## amorphous Ga-Zn-O with Ga:Zn = 1:2, O atom (bonded to 1 Ga and 2 Zn; 3.50 Å from the defect) at an O vacancy holding one H (charge -1; as H on metal; the missing O was bonded to 3 Ga; nearest metals Ga at 1.5 Å, Ga at 1.9 Å, Ga at 2.0 Å, Zn at 2.5 Å and Zn at 3.4 Å)
r2SCAN meta-GGA results
remark: not checked against measurements; a learned potential made the glass; it may ionize in a larger cell; metals trap two of the electrons, and in HSE06 such forms are almost never as stable as charge +1; without the cell's charged background, about 0.2 eV higher per unit of positive charge; with the core hole its sign may differ
O 1s XPS binding energy shift (initial-state approximation) referenced to the mean of all O sites in the defect-free film: -0.21 eV
initial-state O 1s core-level binding energy shift relative to the same atom in the defect-free structure: -0.09 eV

## amorphous indium gallium zinc oxide with an atomic ratio of In:Ga:Zn = 4:1:1, O atom (bonded to 2 In and 1 Ga; 3.38 Å from the defect) at an O vacancy (charge +2; the missing O was bonded to 2 In and 1 Zn; nearest metals Zn at 1.9 Å, In at 1.9 Å, In at 2.3 Å, In at 3.1 Å and In at 3.2 Å)
r2SCAN meta-GGA results
remark: not checked against measurements; a learned potential made the glass; without the cell's charged background, about 0.2 eV higher per unit of positive charge; with the core hole its sign may differ
O 1s XPS binding energy shift (initial-state approximation) referenced to the mean of all O sites in the defect-free film: -0.10 eV
initial-state O 1s core-level binding energy shift relative to the same atom in the defect-free structure: -0.27 eV

## amorphous In-Ga-O with In:Ga = 1:5, O atom (bonded to 2 In and 1 Ga; to 1 In and 2 Ga without the defect; 3.84 Å from the defect) at interstitial H (charge -1; as H on metal; nearest metals In at 1.7 Å, Ga at 2.3 Å, Ga at 2.7 Å, Ga at 2.9 Å and Ga at 3.0 Å)
r2SCAN meta-GGA results
remark: not checked against measurements; a learned potential made the glass; usually not the lowest form at this charge; includes a lasting rearrangement of the glass; without the cell's charged background, about 0.2 eV higher per unit of positive charge; with the core hole its sign may differ
O 1s XPS binding energy shift (initial-state approximation) referenced to the mean of all O sites in the defect-free film: -0.04 eV
initial-state O 1s core-level binding energy shift relative to the same atom in the defect-free structure: 0.43 eV

## amorphous Ga-Zn-O with Ga:Zn = 1:1, O atom (bonded to 1 Ga and 2 Zn; 3.82 Å from the defect) at interstitial H (charge -1; as a hydroxyl; nearest metals Ga at 2.5 Å, Zn at 2.6 Å, Zn at 2.7 Å, Ga at 2.7 Å and Ga at 3.6 Å)
r2SCAN meta-GGA results
remark: not checked against measurements; a learned potential made the glass; metals trap two of the electrons; includes a lasting rearrangement of the glass; without the cell's charged background, about 0.2 eV higher per unit of positive charge; with the core hole its sign may differ
O 1s XPS binding energy shift (initial-state approximation) referenced to the mean of all O sites in the defect-free film: -0.43 eV
initial-state O 1s core-level binding energy shift relative to the same atom in the defect-free structure: 0.11 eV

## amorphous In-Ga-Zn oxide (In:Ga:Zn = 1:4:1), O atom (bonded to 1 In and 2 Ga; 2.64 Å from the defect) at interstitial H (charge +1; as a hydroxyl; nearest metals Zn at 2.4 Å, Ga at 2.5 Å, Ga at 2.5 Å, In at 2.7 Å and In at 2.8 Å)
r2SCAN meta-GGA results
remark: not checked against measurements; a learned potential made the glass; without the cell's charged background, about 0.2 eV higher per unit of positive charge; with the core hole its sign may differ
O 1s XPS binding energy shift (initial-state approximation) referenced to the mean of all O sites in the defect-free film: 0.08 eV
initial-state O 1s core-level binding energy shift relative to the same atom in the defect-free structure: 0.22 eV

## amorphous Ga-Zn oxide (Ga:Zn = 1:5), O atom (bonded to 1 Ga and 2 Zn; 2.75 Å from the defect) at an O vacancy holding one H (charge -1; as H on metal; the missing O was bonded to 4 Zn; nearest metals Zn at 1.6 Å, Zn at 1.7 Å, Zn at 1.7 Å, Zn at 2.2 Å and Zn at 3.5 Å)
r2SCAN meta-GGA results
remark: not checked against measurements; a learned potential made the glass; metals trap two of the electrons, and in HSE06 such forms are almost never as stable as charge +1; without the cell's charged background, about 0.2 eV higher per unit of positive charge; with the core hole its sign may differ
O 1s XPS binding energy shift (initial-state approximation) referenced to the mean of all O sites in the defect-free film: -0.48 eV
initial-state O 1s core-level binding energy shift relative to the same atom in the defect-free structure: -0.28 eV

## non-crystalline InGaZnO$_4$ formed by cooling at 3 kelvin per picosecond, O atom (of a hydroxyl; neighbours In at 2.14 Å (which has 5 O), In at 2.25 Å (5 O); H at 0.979 Å; 0.98 Å from the defect) at interstitial H (charge +1; as a hydroxyl; nearest metals In at 2.6 Å, In at 2.6 Å, In at 2.6 Å, Zn at 2.7 Å and Zn at 3.0 Å)
r2SCAN meta-GGA results
remark: not checked against measurements; a learned potential made the glass; without the cell's charged background, about 0.2 eV higher per unit of positive charge; with the core hole its sign may differ
O 1s XPS binding energy shift (initial-state approximation) referenced to the mean of all O sites in the defect-free film: 0.41 eV
initial-state O 1s core-level binding energy shift relative to the same atom in the defect-free structure: 0.81 eV

## amorphous indium gallium zinc oxide with an atomic ratio of In:Ga:Zn = 2:1:3, O atom (bonded to 2 In and 2 Zn; 3.86 Å from the defect) at two interstitial H from a split H2 (charge 0; as one H on metal and a hydroxyl; the metals nearest to either H are Zn at 1.7 Å, Zn at 1.8 Å, Zn at 2.2 Å, In at 2.6 Å and In at 2.8 Å)
r2SCAN meta-GGA results
remark: not checked against measurements; a learned potential made the glass; with the core hole its sign may differ
O 1s XPS binding energy shift (initial-state approximation) referenced to the mean of all O sites in the defect-free film: 0.25 eV
initial-state O 1s core-level binding energy shift relative to the same atom in the defect-free structure: 0.03 eV

## amorphous In-Ga-O with In:Ga = 2:1, O atom (bonded to 4 In; 2.79 Å from the defect) at an O vacancy holding two H (charge 0; as two H on metals; the missing O was bonded to 2 In and 2 Ga; nearest metals Ga at 2.0 Å, Ga at 2.0 Å, In at 2.6 Å, In at 2.6 Å and Ga at 3.5 Å)
r2SCAN meta-GGA results
remark: not checked against measurements; a learned potential made the glass; with the core hole its sign may differ
O 1s XPS binding energy shift (initial-state approximation) referenced to the mean of all O sites in the defect-free film: 0.20 eV
initial-state O 1s core-level binding energy shift relative to the same atom in the defect-free structure: -0.13 eV

## amorphous In-Zn-O with In:Zn = 2:1, O atom (bonded to 4 In; 3.46 Å from the defect) (the lower in shift of 2 such) at an O vacancy (charge 0; the missing O was bonded to 2 In and 1 Zn; nearest metals In at 1.5 Å, In at 1.9 Å, Zn at 2.1 Å, Zn at 3.6 Å and In at 3.6 Å)
r2SCAN meta-GGA results
remark: not checked against measurements; a learned potential made the glass; includes a lasting rearrangement of the glass; with the core hole its sign may differ
O 1s XPS binding energy shift (initial-state approximation) referenced to the mean of all O sites in the defect-free film: 0.25 eV
initial-state O 1s core-level binding energy shift relative to the same atom in the defect-free structure: -0.09 eV

## amorphous Ga-Zn-O with Ga:Zn = 5:1, O atom (neighbours Ga at 1.85 Å (which has 4 O), Ga at 1.85 Å (4 O), Zn at 1.99 Å (5 O)), defect-free, quenched sample 6
r2SCAN meta-GGA results
remark: not checked against measurements; a learned potential made the glass
O 1s XPS binding energy shift (initial-state approximation) referenced to the mean of all O sites in the defect-free film: -0.06 eV

## amorphous indium gallium zinc oxide with an atomic ratio of In:Ga:Zn = 3:2:1, O atom (bonded to 1 In, 1 Ga and 1 Zn; 3.03 Å from the defect) at interstitial H (charge -1; as H on metal; nearest metals Ga at 1.7 Å, Ga at 1.9 Å, Ga at 2.8 Å, Ga at 2.9 Å and In at 3.3 Å)
r2SCAN meta-GGA results
remark: not checked against measurements; a learned potential made the glass; usually not the lowest form at this charge; without the cell's charged background, about 0.2 eV higher per unit of positive charge; with the core hole its sign may differ
O 1s XPS binding energy shift (initial-state approximation) referenced to the mean of all O sites in the defect-free film: -0.12 eV
initial-state O 1s core-level binding energy shift relative to the same atom in the defect-free structure: -0.14 eV

## amorphous In-Ga-O with In:Ga = 1:1, O atom (bonded to 1 In and 2 Ga; 3.50 Å from the defect) at an O vacancy (charge 0; the missing O was bonded to 3 In and 1 Ga; nearest metals In at 1.7 Å, In at 2.0 Å, In at 2.4 Å, Ga at 2.4 Å and Ga at 3.4 Å)
r2SCAN meta-GGA results
remark: not checked against measurements; a learned potential made the glass; with the core hole its sign may differ
O 1s XPS binding energy shift (initial-state approximation) referenced to the mean of all O sites in the defect-free film: -0.27 eV
initial-state O 1s core-level binding energy shift relative to the same atom in the defect-free structure: 0.09 eV

## amorphous Ga-Zn-O with Ga:Zn = 2:1, O atom (bonded to 1 Ga and 2 Zn; 2.80 Å from the defect) at an O vacancy (charge 0; the missing O was bonded to 2 Ga and 1 Zn; nearest metals Zn at 1.5 Å, Ga at 1.6 Å, Ga at 1.8 Å, Ga at 3.1 Å and Ga at 3.3 Å)
r2SCAN meta-GGA results
remark: not checked against measurements; a learned potential made the glass; with the core hole its sign may differ
O 1s XPS binding energy shift (initial-state approximation) referenced to the mean of all O sites in the defect-free film: -0.61 eV
initial-state O 1s core-level binding energy shift relative to the same atom in the defect-free structure: 0.03 eV

## amorphous In-Zn oxide (In:Zn = 1:3), O atom (bonded to 1 In and 3 Zn; 3.60 Å from the defect) at an O vacancy with one H 3.5 Å away (charge -1; as H on metal; the missing O was bonded to 1 In and 3 Zn; the metals nearest to the vacant site are Zn at 1.5 Å, Zn at 2.0 Å, Zn at 2.1 Å, In at 2.1 Å and In at 3.5 Å)
r2SCAN meta-GGA results
remark: not checked against measurements; a learned potential made the glass; it may ionize in a larger cell; metals trap two of the electrons, and in HSE06 such forms are almost never as stable as charge +1; without the cell's charged background, about 0.2 eV higher per unit of positive charge; with the core hole its sign may differ
O 1s XPS binding energy shift (initial-state approximation) referenced to the mean of all O sites in the defect-free film: 0.14 eV
initial-state O 1s core-level binding energy shift relative to the same atom in the defect-free structure: 0.04 eV

## amorphous indium gallium zinc oxide with an atomic ratio of In:Ga:Zn = 2:1:1, O atom (bonded to 3 In and 1 Ga; 3.32 Å from the defect) at an O vacancy holding one H (charge -1; as H on metal; the missing O was bonded to 1 In, 1 Ga and 1 Zn; nearest metals Ga at 1.5 Å, In at 1.9 Å, Zn at 2.4 Å, Ga at 3.4 Å and Ga at 3.6 Å)
r2SCAN meta-GGA results
remark: not checked against measurements; a learned potential made the glass; it may ionize in a larger cell; metals trap two of the electrons, and in HSE06 such forms are almost never as stable as charge +1; without the cell's charged background, about 0.2 eV higher per unit of positive charge; with the core hole its sign may differ
O 1s XPS binding energy shift (initial-state approximation) referenced to the mean of all O sites in the defect-free film: -0.18 eV
initial-state O 1s core-level binding energy shift relative to the same atom in the defect-free structure: -0.23 eV

## amorphous indium gallium zinc oxide with an atomic ratio of In:Ga:Zn = 2:3:1, O atom (bonded to 3 Ga; 3.47 Å from the defect) at interstitial H (charge +1; as a hydroxyl; nearest metals Ga at 2.4 Å, Ga at 2.5 Å, In at 2.7 Å, Ga at 2.9 Å and Ga at 3.0 Å)
r2SCAN meta-GGA results
remark: not checked against measurements; a learned potential made the glass; without the cell's charged background, about 0.2 eV higher per unit of positive charge; with the core hole its sign may differ
O 1s XPS binding energy shift (initial-state approximation) referenced to the mean of all O sites in the defect-free film: 0.03 eV
initial-state O 1s core-level binding energy shift relative to the same atom in the defect-free structure: 0.16 eV

## amorphous In-Ga-O with In:Ga = 3:1, O atom (bonded to 3 In; 3.92 Å from the defect) at an O vacancy with one H 3.2 Å away (charge -1; as H on metal; the missing O was bonded to 4 In; the metals nearest to the vacant site are In at 1.8 Å, In at 1.8 Å, In at 2.4 Å, In at 3.8 Å and In at 3.8 Å)
r2SCAN meta-GGA results
remark: not checked against measurements; a learned potential made the glass; metals trap two of the electrons, and in HSE06 such forms are almost never as stable as charge +1; without the cell's charged background, about 0.2 eV higher per unit of positive charge; with the core hole its sign may differ
O 1s XPS binding energy shift (initial-state approximation) referenced to the mean of all O sites in the defect-free film: -0.68 eV
initial-state O 1s core-level binding energy shift relative to the same atom in the defect-free structure: -0.70 eV

## amorphous indium gallium zinc oxide with an atomic ratio of In:Ga:Zn = 2:1:2, O atom (bonded to 1 In and 3 Zn; to 2 In and 1 Zn without the defect; 2.48 Å from the defect) at an O vacancy with one H 3.5 Å away (charge -1; as H on metal; the missing O was bonded to 2 In and 1 Zn; the metals nearest to the vacant site are In at 1.6 Å, Zn at 1.7 Å, Zn at 1.8 Å, In at 3.6 Å and Zn at 4.0 Å)
r2SCAN meta-GGA results
remark: not checked against measurements; a learned potential made the glass; metals trap two of the electrons, and in HSE06 such forms are almost never as stable as charge +1; without the cell's charged background, about 0.2 eV higher per unit of positive charge; with the core hole its sign may differ
O 1s XPS binding energy shift (initial-state approximation) referenced to the mean of all O sites in the defect-free film: -0.42 eV
initial-state O 1s core-level binding energy shift relative to the same atom in the defect-free structure: -0.19 eV

## amorphous In-Zn oxide (In:Zn = 5:1), O atom (bonded to 4 In; 3.37 Å from the defect) at an O vacancy holding two H (charge 0; as two H on metals; the missing O was bonded to 2 In and 1 Zn; nearest metals Zn at 2.0 Å, In at 2.2 Å, In at 2.5 Å, Zn at 2.7 Å and In at 3.5 Å)
r2SCAN meta-GGA results
remark: not checked against measurements; a learned potential made the glass; includes a lasting rearrangement of the glass; with the core hole its sign may differ
O 1s XPS binding energy shift (initial-state approximation) referenced to the mean of all O sites in the defect-free film: -0.24 eV
initial-state O 1s core-level binding energy shift relative to the same atom in the defect-free structure: -0.17 eV

## amorphous indium gallium zinc oxide with an atomic ratio of In:Ga:Zn = 10:1:1, O atom (bonded to 3 In and 1 Zn; 2.78 Å from the defect) at an O vacancy (charge +2; the missing O was bonded to 2 In and 1 Zn; nearest metals Zn at 1.7 Å, In at 2.5 Å, In at 2.6 Å, In at 3.4 Å and In at 3.5 Å)
r2SCAN meta-GGA results
remark: not checked against measurements; a learned potential made the glass; without the cell's charged background, about 0.2 eV higher per unit of positive charge; with the core hole its sign may differ
O 1s XPS binding energy shift (initial-state approximation) referenced to the mean of all O sites in the defect-free film: 0.31 eV
initial-state O 1s core-level binding energy shift relative to the same atom in the defect-free structure: 0.26 eV

## amorphous In-Ga-O with In:Ga = 1:2, O atom (bonded to 2 In and 2 Ga; 3.36 Å from the defect) at an O vacancy (charge +2; the missing O was bonded to 1 In and 2 Ga; nearest metals Ga at 2.4 Å, In at 2.5 Å, Ga at 2.5 Å, In at 3.1 Å and Ga at 3.6 Å)
r2SCAN meta-GGA results
remark: not checked against measurements; a learned potential made the glass; includes a lasting rearrangement of the glass; without the cell's charged background, about 0.2 eV higher per unit of positive charge; with the core hole its sign may differ
O 1s XPS binding energy shift (initial-state approximation) referenced to the mean of all O sites in the defect-free film: 0.71 eV
initial-state O 1s core-level binding energy shift relative to the same atom in the defect-free structure: 0.15 eV

## amorphous In2O3, O atom (bonded to 3 In; 3.01 Å from the defect) at an O vacancy (charge +2; the missing O was bonded to 3 In; nearest metals In at 2.2 Å, In at 2.4 Å, In at 2.6 Å, In at 3.0 Å and In at 3.4 Å)
r2SCAN meta-GGA results
remark: not checked against measurements; a learned potential made the glass; without the cell's charged background, about 0.2 eV higher per unit of positive charge; with the core hole its sign may differ
O 1s XPS binding energy shift (initial-state approximation) referenced to the mean of all O sites in the defect-free film: 0.22 eV
initial-state O 1s core-level binding energy shift relative to the same atom in the defect-free structure: 0.29 eV

## amorphous In-Zn-O with In:Zn = 1:2, O atom (bonded to 1 In and 3 Zn; 3.48 Å from the defect) at an O vacancy holding one H (charge -1; as H on metal; the missing O was bonded to 4 Zn; nearest metals Zn at 1.7 Å, Zn at 1.7 Å, Zn at 1.9 Å, Zn at 2.3 Å and Zn at 3.2 Å)
r2SCAN meta-GGA results
remark: not checked against measurements; a learned potential made the glass; it may ionize in a larger cell; metals trap two of the electrons, and in HSE06 such forms are almost never as stable as charge +1; without the cell's charged background, about 0.2 eV higher per unit of positive charge; with the core hole its sign may differ
O 1s XPS binding energy shift (initial-state approximation) referenced to the mean of all O sites in the defect-free film: -0.25 eV
initial-state O 1s core-level binding energy shift relative to the same atom in the defect-free structure: -0.23 eV